According to G0W0+BSE, wurtzite BeO in P63mc (+1% uniaxial strain along [1-100]) has a binding energy Eb of the lowest-energy direct exciton of 0.690 eV, a first bright exciton energy EX of 10.45 eV and an index of refraction at 589 nm (excitons included) of 1.734. Experiment gives unstrained BeO (wurtzite, P63mc) an exciton binding energy of 175 meV and a refractive index of 1.73 (at 589 nm, 293 K). According to PBEsol, Na2SiS3 in Cmc21 has a bulk modulus K of 30 GPa. According to r2SCAN, Mo2InGaO6 in Pm has a mean interatomic distance between gallium and its 5 nearest neighbouring atoms of 1.943 Å and a mean interatomic distance between indium and its 5 nearest neighbouring atoms of 2.522 Å. At the r2SCAN level, AlTi3C in Pm-3m (+2.4% biaxial strain in the (001) plane, other dimensions held) (remark: without LO-TO splitting) shows a highest-frequency Γ mode without LO–TO splitting of 684 cm-1.